DFT results

Al3 Ga5 O14 Pd1 in P1 was studied in DD-r2SCANH with spin-orbit coupling, where its excess of the smallest direct bandgap over the fundamental bandgap at the DD-r2SCANH level equals 0.07 eV.
Ca1 F6 Sn1 in Fm-3m was studied in DD-r2SCANH with spin-orbit coupling, where its excess of the smallest direct bandgap over the fundamental bandgap at the DD-r2SCANH level equals 0.00 eV.
Within DD-r2SCANH with spin-orbit coupling, LiCa3YMg3SeS7 in R3m is found to have an excess of the smallest direct bandgap over the fundamental bandgap at the DD-r2SCANH level of 0.00 eV.
O10 S2 Sr6 Zr3 in P2_1/c was studied in DD-r2SCANH with spin-orbit coupling, where its excess of the smallest direct bandgap over the fundamental bandgap at the DD-r2SCANH level equals 0.00 eV.
Cu2 S4 Sc1 Y1 in Pm was studied in DD-r2SCANH with spin-orbit coupling, where its excess of the smallest direct bandgap over the fundamental bandgap at the DD-r2SCANH level equals 0.32 eV.
β-KBiSe2 was studied in DD-r2SCANH with spin-orbit coupling, where its excess of the smallest direct bandgap over the fundamental bandgap at the DD-r2SCANH level equals 0.26 eV.
N4 Zr3 in R-3m was studied in DD-r2SCANH with spin-orbit coupling, where its excess of the smallest direct bandgap over the fundamental bandgap at the DD-r2SCANH level equals 0.11 eV.
Ca2Al6O11 in P42/mnm was studied in DD-r2SCANH, where its excess of the smallest direct bandgap over the fundamental bandgap at the DD-r2SCANH level equals 0.00 eV.
Ga1 N11 P6 in Cm was studied in DD-r2SCANH with spin-orbit coupling, where its excess of the smallest direct bandgap over the fundamental bandgap at the DD-r2SCANH level equals 0.00 eV.
I-Cu2WS4 in I-42m was studied in DD-r2SCANH with spin-orbit coupling, where its excess of the smallest direct bandgap over the fundamental bandgap at the DD-r2SCANH level equals 0.35 eV.
Within DD-r2SCANH, Al6 Ca4 O13 in I-43m is found to have an excess of the smallest direct bandgap over the fundamental bandgap at the DD-r2SCANH level of 0.01 eV.
Within DD-r2SCANH with spin-orbit coupling, S2 Sb1 in C2/m is found to have an excess of the smallest direct bandgap over the fundamental bandgap at the DD-r2SCANH level of 0.30 eV.
Within DD-r2SCANH with spin-orbit coupling, Ag3 Te3 Y1 in R-3 is found to have an excess of the smallest direct bandgap over the fundamental bandgap at the DD-r2SCANH level of 0.00 eV.
Within DD-r2SCANH with spin-orbit coupling, Al1 Be1 Cu1 Te4 Zn1 in I-4 is found to have an excess of the smallest direct bandgap over the fundamental bandgap at the DD-r2SCANH level of 0.01 eV.
Within DD-r2SCANH with spin-orbit coupling, Nb3 O10 Sr2 Tl1 in P4/mmm is found to have an excess of the smallest direct bandgap over the fundamental bandgap at the DD-r2SCANH level of 0.49 eV.
F8 S1 in C2/c was studied in DD-r2SCANH, where its excess of the smallest direct bandgap over the fundamental bandgap at the DD-r2SCANH level equals 0.13 eV.
Al1 Li1 Mg2 S4 in Pmn2_1 was studied in DD-r2SCANH, where its excess of the smallest direct bandgap over the fundamental bandgap at the DD-r2SCANH level equals 0.00 eV.
Within DD-r2SCANH with spin-orbit coupling, Ga5 La3 O14 Si1 in P3 is found to have an excess of the smallest direct bandgap over the fundamental bandgap at the DD-r2SCANH level of 0.01 eV.
Within DD-r2SCANH with spin-orbit coupling, Bi1 F13 O3 Zn7 in P-1 is found to have an excess of the smallest direct bandgap over the fundamental bandgap at the DD-r2SCANH level of 0.03 eV.
LiCu2Cd2In3Se8 in Pmm2 was studied in DD-r2SCANH with spin-orbit coupling, where its excess of the smallest direct bandgap over the fundamental bandgap at the DD-r2SCANH level equals 0.00 eV.
Within DD-r2SCANH with spin-orbit coupling, Ag2 F6 In2 S1 in Fd-3m is found to have an excess of the smallest direct bandgap over the fundamental bandgap at the DD-r2SCANH level of 0.00 eV.
Within DD-r2SCANH with spin-orbit coupling, Ca1 Cd1 In4 S4 Se4 in F-43m is found to have an excess of the smallest direct bandgap over the fundamental bandgap at the DD-r2SCANH level of 0.00 eV.
Within DD-r2SCANH with spin-orbit coupling, stannite-type Cu2CdSiTe4 is found to have an excess of the smallest direct bandgap over the fundamental bandgap at the DD-r2SCANH level of 0.04 eV.
Within DD-r2SCANH with spin-orbit coupling, Ge1 O3 Tl2 in P2_1/c is found to have an excess of the smallest direct bandgap over the fundamental bandgap at the DD-r2SCANH level of 0.21 eV.